DFT results

formula, case, functional, remark, result
non-crystalline In-Ga oxide of metal composition In:Ga = 2:1, "Ga atom (bonded to 5 O at 1.86 to 2.27 Å), defect-free, quenched sample 2", LAK on r2SCAN geometries, such values missed their lab check; a learned potential made the glass, ⁷¹Ga NMR quadrupolar coupling parameter C_Q -15.5 MHz
low-density a-InGaZnO₄ (ρ = 5.24 g/cm³), "In atom (bonded to 6 O; 3.96 Å from the defect) at interstitial H (charge -1; as a hydroxyl; nearest metals Zn at 2.5 Å, Ga at 2.5 Å, In at 2.6 Å, In at 2.7 Å and Zn at 3.0 Å)", HSE06 on r2SCAN geometries, "such values missed their lab check, which had only other elements; a learned potential made the glass; metals trap two of the electrons, and in HSE06 such forms are almost never as stable as charge +1; includes a lasting rearrangement of the glass", nuclear quadrupole interaction constant C_Q(¹¹⁵In) -249 MHz
the reaction Rh(cyclo[CH2CH2CHCHCH2CHCHCH])(EtCp)* → Rh(EtCp)* + cyclo[CH2CH2CHCHCH2CHCHCH]* on Rh(211), -, rev-vdW-DF2, "close to its periodic image, so may depend on the cell's size; the barrier may be far too high, as the path may not begin at the reactant's lowest pose", "Rh-C bond length in the transition state (breaking bond) 3.12 angstrom; ν‡ (magnitude of the imaginary frequency, fixed slab) 43 1/cm; Bader charge on the adsorbate in the transition state (net) -0.31 e; ZPE correction to E_a,fwd -0.02 eV"
"Si(111), with one H on each top Si atom, then modified (H replaced by Cl: 0.9 per nm²)", "recoil ejection of Cl from the surface, kick along the outward normal to the Cl atom, which has 1 Cl-Si bond to the surface and is outermost, 1.15 nm² cell at 0 K, one trajectory after a recoil of 4.894 eV", r2SCAN molecular dynamics, -, kinetic energy of the chlorine atom's motion normal to the surface at 10.29 fs into the trajectory 3.95 eV; kinetic energy of the chlorine atom's motion normal to the surface at 22.83 fs into the trajectory 2.65 eV; kinetic energy of the chlorine atom's motion normal to the surface at 38.23 fs into the trajectory 1.63 eV; kinetic energy of the chlorine atom's motion normal to the surface at 55.83 fs into the trajectory 1.02 eV; kinetic energy of the chlorine atom's motion normal to the surface at 80.03 fs into the trajectory 0.73 eV
bcc Mo Σ3(111)[11̄0] symmetric tilt grain boundary with interstitial H, "one H atom per 0.17 nm² of boundary, pulled along its normal at 0 K with the lateral lattice held, 30-site bicrystal 4.5 Å across at its narrowest with boundaries 14 Å apart, strain counted from the clean bicrystal's length, tension positive", RPBE, -, normal stress at 0% strain -2.8 GPa; normal stress at 3% strain 6.8 GPa; normal stress at 6% strain 14.6 GPa; normal stress at 9% strain 20.5 GPa; normal stress at 12% strain 25.0 GPa; normal stress at 15% strain 28.5 GPa
clean W(110) compared with amorphous SiO₂ with an OH density of 4.1 nm⁻², "initial uptake of (1,3-cyclohexadiene)(p-cymene)ruthenium with no inhibitor, precursor at 10 Pa", transition-state theory on rev-vdW-DF2//r2SCAN+rVV10 (no better than guessing on published processes), "this method missed its lab check on sticking probabilities; first steps on ideal surfaces, not a film's selectivity; one patch of a glass that a learned potential made; the limits are for a further step that takes 1 s or no time; the slab has a lower form; this approach missed its lab check on selectivity; uptake on SiO2 may be too low; uptake on W(110) may be too high", lower bound on the base-10 logarithm of the uptake rate on W(110) relative to SiO₂ at 150 °C 3.1; lower bound on the base-10 logarithm of the uptake rate on W(110) relative to SiO₂ at 250 °C 3.9; lower bound on the base-10 logarithm of the uptake rate on W(110) relative to SiO₂ at 350 °C 4.4; upper limit of log10 of the uptake rate on W(110) over that on SiO₂ at 150 °C 9.8; upper limit of log10 of the uptake rate on W(110) over that on SiO₂ at 250 °C 11.8; upper limit of log10 of the uptake rate on W(110) over that on SiO₂ at 350 °C 12.4
"clean (010)-oriented NiSi surface (Pnma convention, b shorter than a and c)", "Cl atom (in CH3Cl2Si; bonded to Si) of reacted SiMeCl3 (split into CH3Cl2Si (on Ni and Si) and Cl (on Si)), coverage 0.89 per nm²", r2SCAN ΔSCF on r2SCAN+rVV10 geometries, "its lab check passed, but had no case like this; the thin slab distorts; the surface is metastable, as it has a lower form; other products may be lower", Cl 2p3/2 core-level binding energy relative to E_F (calibrated against one experimental peak) 199.49 eV
"silylated SiO₂ (α-cristobalite, (101) face) with 2.4 –OSi(CH₃)₃ and 2.4 residual OH per nm²", "surface Si atom (bonded to 3 O, and to O of the adsorbate; 3.8 Å below the adsorbate-free surface's top heavy atom) beside adsorbed atomic O, coverage 0.61 per nm²", r2SCAN+rVV10, "one of several forms of this termination; at best metastable, as a reacted form is lower; a bond of the surface opens", shortest Si–O bond length 1.60 angstrom; maximum bond distance r_max(Si–O) 1.61 angstrom; surface–adsorbate Si–O bond length 1.68 angstrom
Si3N4, "recoiling N atom, β-Si3N4 structure, on a threefold axis, bonded to 3 Si, 182-atom cell at 0 K, kicked along [-0.17 -0.01 0.19 -1], 70° from pointing at a bonded neighbour, on a line that passes 1.2 Å from the N atom 3.8 Å ahead", r2SCAN molecular dynamics, not checked against measurements, threshold displacement energy for any permanent damage 15.0 eV; TDE for Frenkel pair production (PKA or any other atom) 15.0 eV
"Ca–Ga pair (neutral atoms, isolated)", lowest electronic state found, scalar-relativistic r2SCAN, -, highest occupied orbital eigenvalue ε_H at 0.5 Å -3.80 eV; highest occupied orbital eigenvalue ε_H at 0.6 Å -3.04 eV; highest occupied orbital eigenvalue ε_H at 0.7 Å -3.45 eV; highest occupied orbital eigenvalue ε_H at 0.8 Å -3.34 eV; highest occupied orbital eigenvalue ε_H at 0.9 Å -2.93 eV; highest occupied orbital eigenvalue ε_H at 1 Å -2.47 eV
bare Cu(110) slab, "reaction aniline → NHPh* + H* (by N-H scission), 1.08 nm² cell", RPBE//r2SCAN+rVV10, r2SCAN+rVV10 missed its lab check on barriers, activation energy from the adsorbed state 1.39 eV; E_TS − E(separated reactants) 1.77 eV
monolayer SnS in the SnS-type structure, "at -4% biaxial strain, in a form with no polar shift, on the polar form's lattice", r2SCAN+rVV10, not checked against measurements, relative energy (polar phase set to zero) 41.89 meV per 4-atom cell
the reaction CH3* → CH2* + H* on Al-terminated RuAl(100), -, harmonic transition-state theory on rev-vdW-DF2, this method missed its lab check on barriers, "lg(k_fwd/s⁻¹) at 200 °C -7.1; lg(k_fwd/s⁻¹) at 300 °C -3.8; lg(k_fwd/s⁻¹) at 400 °C -1.4; log10 of the site-normalized backward rate constant in s⁻¹ at unit coverages, 300 °C 3.2"
gaseous AlMe(OtBu)⁻, "singlet, anion of: (tert-butoxo)(methyl)aluminium", ωB97X-D3(BJ), -, Hirshfeld charge on Al -0.13 e; sum of Hirshfeld atomic charges over the CH3 ligand -0.39 e; Hirshfeld charge of the tert-butoxy group -0.48 e
one Ta atom filling a single Mo vacancy 1.5 Å beneath the Si-terminated (110) facet of Mo₃Si, -, RPBE on rescaled rev-vdW-DF2 geometries, the same calculation in rev-vdW-DF2 missed its lab check on pure metals, "ΔE_sub (Ta from Ta(s), Mo to Mo(s)) -0.19 eV; segregation energy relative to the equivalent site 4.1 Å below the surface (negative if this site is favored) -0.04 eV"
"substitutional Zn (Si site, 4.2 Å deep) in Si-terminated RhSi(011) (MnP prototype)", axes b < a < c, RPBE on rescaled rev-vdW-DF2 geometries, the same calculation in rev-vdW-DF2 missed its lab check on pure metals, "ΔE_sub (Zn from Zn(s), Si to Si(s)) 1.51 eV"
bare Ru(0001), "reaction [CHO2]* + Ru(tmm)(CO)3 → [CHO2]Ru(tmm)(CO)2* + CO (Ru(tmm)(CO)3 = tricarbonyl(trimethylenemethane)ruthenium) at a full inhibitor layer of HCOOH (bound by HCOOH → CHO2* + ½ H2; 7.6 per nm²), 1.57 nm² cell", rev-vdW-DF2//r2SCAN+rVV10, not checked against measurements; an unconfirmed saddle, E_TS − E(separated reactants) 1.87 eV; activation energy from the adsorbed state 2.37 eV
the gas-phase dissociative electron attachment e⁻ + Te(CF3) → Te⁻ + CF3, -, ωB97M-V//ωB97X-D3(BJ), not checked against measurements, thermochemical onset at 0 K 0.30 eV
ligand substitution [Au(H₂O)₂]⁺ + C₂H₄NO₂⁻ → [Au(C₂H₄NO₂)(H₂O)] + H₂O in aqueous solution, "ligand, in any protonation state: glycinate", r2SCAN-D4/SMD//B3LYP-D4 with 12 explicit outer waters, the same calculation in ωB97M-V/SMD missed its lab check; the method's mean absolute error on like measurements is 1.9 log units, log10 of the association constant at 25 °C 8.6
lone Al atom on substrate-free pristine single-layer graphene, -, RPBE on r2SCAN+rVV10 geometries, not checked against measurements, energy barrier for passing through the monolayer from the landing site 8.01 eV
reaction Rh(s) + O2(g) → RhO2(s), -, RPBE//rev-vdW-DF2, not checked against measurements, "reaction energy without zero-point or thermal corrections -1.83 eV; Δ_rG at 200 °C, p_i = 1 bar for every gas -0.85 eV; Δ_rG at 300 °C, p_i = 1 bar for every gas -0.65 eV; Δ_rG at 400 °C, p_i = 1 bar for every gas -0.46 eV"
transition state in the aqueous oxidation of the Si-Si bond of SiH-Si across the dimer of a nine-atom cage cut from Si(100) and capped with H (a cluster model of silicon) by peracetic acid, "3 further explicit waters, etchant at 1 mol/L, one-step oxidation; at this point: 2 Si-O bonds form, Si-Si breaks, O-O breaks and 4 H transfers", B3LYP-D4/C-PCM, -, distance between the central Si and the leaving Si 2.485 angstrom; imaginary frequency (absolute value) 451 1/cm; bond-forming Si–O distance 1.853 angstrom; ∠(incoming group···central atom–leaving group) 70 deg
pristine GaN(101̄0), "C atom (in C4H12NSi; bonded to 3 H and N; one of 2 alike) of reacted SiMe3(NMe2) (split into C4H12NSi (on Ga and N) and CH3 (on Ga)), coverage 1.01 per nm²", r2SCAN on r2SCAN+rVV10 geometries, other products may be lower, "ground-state QTAIM charge of C 0.30 e; final-state partial charge on C from Bader analysis, including the charge of the core hole -0.82 e; core-hole-induced increase in the adsorbate's Bader electron count (overestimates CT) 0.18"
AlN, "Sr_Al center, in its lowest form at each charge", r2SCAN, not checked against measurements, "minimum principal component of the elastic dipole tensor for q = 0 (positive = expansive) 18.3 eV; intermediate principal elastic dipole component, charge 0 (sign convention: positive = expansive) 21.5 eV; elastic dipole tensor, max. principal value (q = 0, > 0 for expansion) 24.4 eV"